First-principles data

DFT-HSE06 run on Au3InSn2 (P6/mmm) (remark: doubtful: it includes the strain energy of another functional's geometry) finished: ΔHf = 0.00 eV atom⁻¹
DFT (LDA) run on NaLi2Ba3SbBi2 (Imm2) (remark: doubtful: it includes the strain energy of another functional's geometry) finished: ΔHf = -0.87 eV atom⁻¹
MACE-MPA-0 (machine-learned potential) run on AgAlSnO4 (I-4) finished: ΔHf = -1.76 eV atom⁻¹
r2SCAN+rVV10 run on Hf3Ni2Si3Ge (Cm) finished: ΔHf = -0.77 eV atom⁻¹